Computed values

At the r2SCAN meta-GGA level, a neutral Ge vacancy (V(Ge)) in AlIr2Mn2Ti2Ge [P-4m2, #115] (32-atom supercell) shows an average outward displacement of the defect's nearest neighbors of -0.106 Å and a max. displacement of host atoms of 0.162 Å.
At the r2SCAN meta-GGA level, a (11-20)-oriented surface of potassium magnesium cadmium arsenide KMg2Cd2As3 [R-3m, #166] (6.6 Å slab) shows a CBM depth below vacuum of 3.58 eV.
According to HSE06 hybrid DFT, the francium silver tin fluoride FrAgSnF6 [P312, #149] has a bulk modulus B of 19 GPa.
At the r2SCAN meta-GGA level, a (10-10)-oriented surface of silver thallium oxide AgTlO2 [R-3m, #166] (9.9 Å slab) shows an electron work function of 5.91 eV.
According to r2SCAN+SOC, a (100)-oriented surface of Hf-Nb-Ag compound HfNbAg [P4/nmm, #129] (6.8 Å slab) (remark: doubtful: it includes the strain energy of another functional's geometry) has a γ_surf of 2.12 J/m².
At the DFT (PBEsol) level, the barium platinum silicide BaPtSi3 [I4mm, #107] shows a D(E) averaged from about 0.4 eV below to about 0.4 eV above E_F of 0.319 states/eV per atom.
At the DFT (PBEsol) level, In4SbTe3 [I4/mmm] shows a D(E) averaged from about 0.4 eV below to about 0.4 eV above E_F of 0.346 states/eV per atom.
According to DFT (PBEsol), a neutral Nb vacancy (V(Nb)) (site 1 of 3) in a sheet of niobium tungsten selenide Nb3WSe8 (36-atom supercell) has a D(E) averaged from about 0.4 eV below to about 0.4 eV above E_F of 0.538 states/eV per atom.
According to MACE-MPA-0 (machine-learned potential), a (11-20)-oriented surface of strontium palladium arsenide SrPdAs [P6_3/mmc, #194] (6.4 Å slab) has a γ_surf of 0.89 J/m².
According to r2SCAN meta-GGA, a (110)-oriented surface of Ti-Pd compound TiPd [P4/mmm, #123] (15.8 Å slab) has an electron work function of 4.11 eV.
At the HSE06 hybrid DFT level, Be2Zn2CdSSe4 [Imm2] shows a mean atomic volume of 20.9 Å3/atom.
At the DFT (PBEsol) level, O substituting for F (site 2 of 2) in Sr2ZnTe2F2 [P-4m2] (1 in 8) shows an energy of substitution of 2.14 eV.